## TiN(100) (clean surface), reaction Mo(cht)(CO)3 → Mo(cht)(CO)2* + CO* (and then CO leaves to the gas; Mo(cht)(CO)3 = tricarbonyl(cycloheptatriene)molybdenum) at a full inhibitor layer of pyridine (bound by pyridine → C5H4N* + ½ H2; 4.5 per nm²), less one molecule per cell,, A = 1.78 nm², P = 10 Pa
transition-state theory on rev-vdW-DF2//r2SCAN+rVV10 results
remark: not checked against measurements; a spectator ligand has slipped on or left its metal; an unconfirmed saddle; with estimated vibrations
log10 of the reverse rate constant in s⁻¹ (250 °C): 8.4
log10 of the reaction probability per collision (250 °C): -21.6

## bare Mo(110), MoO2Cl2 adsorbed on a full inhibitor layer of tris(dimethylamino)(methyl)silane (bound by SiMe(NMe2)3 → SiC5H15N2* + C2H6N*; 1.3 per nm²), less one molecule per cell,, 1.54 nm² cell, gas at 10 Pa
transition-state theory on optB88-vdW//r2SCAN+rVV10 results
remark: not checked against measurements; with estimated vibrations
log10 of the equilibrium fractional coverage by the intact molecule, ignoring reactions (400 °C): 0.0